{"formula": "an antiparallel bilayer of WS2 on MoS2 in AbA CbC stacking", "case": "sites lettered from the bottom, anions in capitals, strained to a common lattice, doped by two symmetric gates, carriers at 300 K, atoms held fixed", "xc": "r2SCAN+rVV10", "remark": "not checked against measurements", "electronic free energy relative to AbA BaB stacking with 3×10¹³ electrons per cm² [meV per unit cell]": 16.28}